La2ScSbO7 (Imma, orthorhombic) was studied in DFT-r2SCAN, where its Fröhlich α (electrons) equals 2.19, its polaron binding energy for electrons equals 144 meV, its electron-polaron mass m_pol equals 0.94 m0, its Fröhlich polaron coupling constant for holes equals 3.44, its hole polaron binding energy equals 231 meV and its polaron mass for holes equals 3.4 m0.